DFT results

Hf₃GeO₈ (#123) by HSE06@PBE (remark: doubtful: the step to a band edge, which was taken from another method's bands, may not hold here) → calculated smallest direct gap 1.327 eV
Rb₂InGaSe₄ (#121) by AM05 → bulk modulus 20 GPa